DFT results

Al8Be2SiO16 in R3m was studied in DFT-r2SCAN, where its shear modulus equals 128 GPa and its Young's modulus equals 320 GPa.
Within DFT-r2SCAN, AlNiO2 in C2/m is found to have a shear modulus of 98 GPa and a Young's modulus of 250 GPa.